Computed values

Q: What does rev-vdW-DF2 give for the band of the symmetric N-H stretch of hydrogen-bonded NH2 bonded to Si (one mode per cell) at the reacting site after the step Ru(chd)(CO)3 → Ru(chd)(CO)2* + CO (chd = 1,3-cyclohexadiene) on β-Si3N4(0001) with NH2 and NH coverages of 6.0 and 6.0 nm⁻² (1.5 nm² per periodic cell) (remark: not checked against measurements; the product may have lower forms)?
A: The infrared band strength per cell for out-of-plane polarisation is 10 km/mol.

Q: What does DFT-r2SCAN give for an O atom (bonded to 2 In and 1 Ga; 3.31 Å from the defect) at interstitial H (charge +1; as a hydroxyl; nearest metals In at 2.4 Å, Zn at 2.5 Å, In at 2.6 Å, In at 2.7 Å and In at 3.0 Å) in non-crystalline In–Ga–Zn oxide with [In]:[Ga]:[Zn] = 5:1:6 (remark: such values missed their lab check; a learned potential made the glass; the sign means little, as η is near 1)?
A: The ¹⁷O quadrupolar coupling constant C_Q is 5.30 MHz and the EFG tensor asymmetry is 0.97.

Task: estimate the collision-limit rate theory on ωB97M-V//ωB97X-D3(BJ) result for the protonolysis reaction HfH2F2(g) + H2(g) → HfH3F(g) + HF(g) (remark: this method missed its lab check on rates; no saddle was found, and the real rate may be far lower).
Answer: log₁₀ of an upper limit to the reaction efficiency per collision at 100 °C in the high-pressure limit -31.9, log₁₀ of an upper limit to the reaction efficiency per collision at 200 °C in the high-pressure limit -25.1, log₁₀ of an upper limit to the reaction efficiency per collision at 300 °C in the high-pressure limit -20.6 and log₁₀ of an upper limit to the reaction efficiency per collision at 400 °C in the high-pressure limit -17.6

Q: What does DFT-r2SCAN give for Li_i in amorphous Ta75Si25 (starting positions at the largest voids, after relaxation, mean over sites) (remark: not checked against measurements; a learned potential made the glass)?
A: The insertion energy relative to bulk Li is 1.42 eV.

Q: What does rev-vdW-DF2 give for AlClI2 on the θ-CuAl2(101) surface terminated by Al and Cu (remark: this method missed its lab check; some starts fell apart, so it may be short-lived)?
A: The energy of adsorption (negative = exothermic) is -1.87 eV and the formation energy relative to Al(s), HCl(g), HI(g) and H2(g) is -4.67 eV.

Task: estimate the RPBE//rev-vdW-DF2 result for the reaction RhCp(CO)2* + O* → RhCp(CO)* + CO2* on Rh(100) (remark: an adsorbate's ring lies on the surface, and has nearly left its metal; only an estimate, as no saddle converged).
Answer: reaction barrier referenced to the separately adsorbed reactants 1.08 eV

Q: What does r²SCAN+rVV10 give for an isolated Al adatom on Mo(110) under 3% biaxial tensile strain?
A: The adatom–Mo bond length (shortest) at the most stable site is 2.54 Å, the height h at the preferred adsorption site, above the top atom of the clean surface is 1.87 Å, the Bader charge in the ground-state adsorption site is 0.52 e and the Hirshfeld spin moment (absolute value) of the adsorbed atom at its global-minimum adsorption site is 0.00 μB.

Q: What does a mean-field microkinetic model on r²SCAN+rVV10//rev-vdW-DF2 (worse than guessing on published processes) give for two-step (AB) thermal ALD of Pt on single-crystal Pt(111), A = Pt(CH2CHCH2)2, B = (CH3)2NNH2 (doses: 10 Pa for 2 s then 100 Pa for 10 s, with 5 s purges) (remark: this model missed its lab check; the precursor already loosens a ligand as it lands; the model has no sink for the precursor's carbon, so any that stays limits growth; unlimited, CVD-like growth from an endless supply of gas, with solid C favoured; not yet steady)?
A: The net Pt atom uptake per ALD cycle at 100 °C is 1.0 atoms/nm².

Q: What does LAK on r²SCAN geometries give for an O atom (bonded to 3 Zn; 2.99 Å from the defect) at an O vacancy (charge +2; the missing O was bonded to 1 Ga and 3 Zn; nearest metals Zn at 2.1 Å, Zn at 2.3 Å, Zn at 2.5 Å, Ga at 3.1 Å and Zn at 3.3 Å) in amorphous oxide of Ga and Zn in the atomic ratio 1:2 (remark: such values missed their lab check; a learned potential made the glass; includes a lasting rearrangement of the glass)?
A: The ¹⁷O quadrupolar coupling constant C_Q is 5.57 MHz.

Q: What does HSE06-D3(BJ)//r²SCAN+rVV10 give for the reaction O-H* + FeCp2 → O-Fe(C5H5)* + CpH (first ligand exchange) on hydroxylated α-Al2O3(0001) with 15.3 bridging OH/nm² (in-plane supercell area 1.37 nm²) (remark: not checked against measurements)?
A: The precursor-state adsorption energy before reaction (negative = bound) is -0.84 eV.

Q: What does rev-vdW-DF2 give for the dissociation of adsorbed SiH2I2 into adsorbed SiH2I and I on the Co/Si-terminated CoSi2(110) surface (remark: it probably has a faster way to split)?
A: The silicon-iodine distance in the activated complex (bond being broken) is 2.64 Å, the ν_imag of the transition state (magnitude, slab frozen) is 36 cm-1, the net Bader charge of the adsorbate at the transition state is -0.06 e and the ΔZPE‡ (forward) is -0.03 eV.

Task: estimate the DD-r²SCAN result for Ga on Sn's site in rutile SnO2 in P42/mnm (net spin 1 μB at charge 0 and 0 μB at charge -1).
Answer: mass-weighted atomic displacement between the relaxed 0 and -1 charge states 3.27 amu^½ Å and max. atomic displacement, 0/-1 0.22 Å